Simulation summary

According to transition-state theory on rev-vdW-DF2//r2SCAN+rVV10, the reaction SiCl4(g) → SiCl3* + Cl* (dissociative adsorption) at the two atoms of one dimer (bare Si and bare Si) on otherwise Cl-covered Si(001)-2×1 (2.36 nm² cell) (remark: r2SCAN+rVV10 missed its lab check on barriers) has a log_10 r for barrier crossing from the gas phase (r in s⁻¹ per unoccupied site, p = 1 Torr, T = 400 °C) of 0.8, a log_10 r for barrier crossing from the gas phase (r in s⁻¹ per unoccupied site, p = 1 Torr, T = 600 °C) of 1.0, a log_10 r for barrier crossing from the gas phase (r in s⁻¹ per unoccupied site, p = 1 Torr, T = 800 °C) of 1.1, a log_10 r for barrier crossing from the gas phase (r in s⁻¹ per unoccupied site, p = 1 Torr, T = 1000 °C) of 1.3, a log10 of the first-order rate constant in s⁻¹ for barrier crossing from the adsorbed state at 400 °C of 8.1 and a log10 of the first-order rate constant in s⁻¹ for barrier crossing from the adsorbed state at 600 °C of 9.0.
At the transition-state theory on HSE06-D3(BJ)//r2SCAN+rVV10 with a CCSD(T) cluster correction level, the etch step (*O)Si(CH3)3 + HCl(g) → *OH + SiCl(CH3)3(g) (HCl breaking the last Si-O back bond) on α-cristobalite SiO2(101) with 4.9 single silanols per nm² (1.63 nm² cell) (remark: r2SCAN+rVV10 missed its lab check on barriers) shows a common logarithm of the rate in s⁻¹ per empty site for crossing the barrier from the gas at 1 Torr and 25 °C of -18.7, a common logarithm of the rate in s⁻¹ per empty site for crossing the barrier from the gas at 1 Torr and 250 °C of -9.8, a common logarithm of the rate in s⁻¹ per empty site for crossing the barrier from the gas at 1 Torr and 600 °C of -5.0 and a base-10 logarithm of the first-order rate constant in s⁻¹ for reaction of the adsorbed reactant at 25 °C of -10.1.